DFT results

r2SCAN run on TaAs (#62) finished: DOS within ~0.4 eV of E_F = 0.358 states/eV per atom
PBEsol run on beta-AlCo, point defect Zn_{Co}, 1-in-16 replacement finished: substitution energy = 1.74 eV
HSE06 run on ordered Sr0.8Ca0.2Te (#139), (110) face, 6.6 Å thick finished: theoretical min. direct gap = 2.857 eV
HSE06 run on Hf5Fe4Ga (P4/mmm) (remark: doubtful: it includes the strain energy of another functional's geometry) finished: ΔE_f = -0.01 eV per atom
LDA run on Al4Cu3Pt2 (#10), neutral point defect B_{i}, 36-atom cell, μ_i = μ_i(pure element) (remark: doubtful: it includes the strain energy of another functional's geometry) finished: energy of formation = 0.49 eV
optB86b-vdW run on D024 Pt3Ti, (0001) face, 11.2 Å thick (remark: doubtful: it includes the strain energy of another functional's geometry) finished: specific surface energy = 2.19 J m⁻²
SevenNet-l3i5 (machine-learned potential) run on La6As3Bi2Sb (C2/m) finished: volume = 33.1 Å3/atom
PBEsol run on Pt2IrBa6 (#148), point defect Cu_{Ir}, 1-in-4 replacement finished: substitution energy = 0.19 eV
AM05 run on RuN2 (Pnnm), Li substituting for Ru, 1 in 8 (remark: doubtful: it includes the strain energy of another functional's geometry) finished: substitution energy = -0.47 eV
PBEsol+D3(BJ)-ATM run on Ca2SiS4 (Fddd), (010) surface, 11.9 Å film finished: specific surface energy = 0.92 J m⁻²
r2SCAN run on MoMgSe4 (#13) finished: volume = 23.6 Å3/atom
MACE-MPA-0 (machine-learned potential) run on Sc4Co2Cu (R-3m), (0001) surface, 7.0 Å film finished: specific surface energy = 1.09 J m⁻²
PET-OMat-S (machine-learned potential) run on NbFeGe2 (#129), (100) face, 7.2 Å thick finished: specific surface energy = 1.66 J m⁻²
r2SCAN run on Zr2MoCu (P4/mmm), (110) surface, 7.1 Å film finished: specific surface energy = 1.95 J m⁻²
r2SCAN run on In2CrAlO6 (R3) finished: K_0 = 195 GPa
HSE06 run on AgCo5Ti4 (#123), (110) face, 4.2 Å thick finished: DOS within ~0.2 eV of E_F = 0.644 states/eV per atom